* Na+Al co-substituted ZnO in the zinc blende structure (cation site fractions: Na 8.33%, Al 8.33%), stress-free, one quasi-random Zn40Na4Al4O48 cell: DFT-r2SCAN (remark: not checked against measurements) relative energy with respect to the wurtzite phase 0.8 meV per formula unit
* rocksalt-structured Zn0.67Mg0.33O with substitutional Y (12.5% of cation sites) and charge-compensating cation vacancies (6.25% of cation sites), stress-free, one quasi-random Zn23Mg16Y6O48 cell: DFT-PBEsol (remark: the same calculation in r2SCAN+rVV10 missed its lab check) relative energy with respect to the wurtzite phase -25.0 meV per formula unit
* rock salt ZnO with In on 12.5% of the cation sites and compensating vacancies on 6.25% of the cation sites, stress-free, one quasi-random Zn39In6O48 cell: DFT-PBEsol (remark: the same calculation in r2SCAN+rVV10 missed its lab check) relative energy with respect to the wurtzite phase 107.0 meV per formula unit
* (Zn, Ti) co-doped layered hexagonal Al0.75Sc0.25N with 8.33% Zn and 8.33% Ti on the cation sites, layers held flat, stress-free, one quasi-random Al28Sc12Ti4Zn4N48 cell: DFT-PBEsol (remark: not checked against measurements) relative energy with respect to the wurtzite phase 41.8 meV per formula unit